DFT results

With LDA, we obtain for ZrAgZn [P-62m] a density of states within about 0.2 eV of the Fermi level of 0.795 states/eV per atom.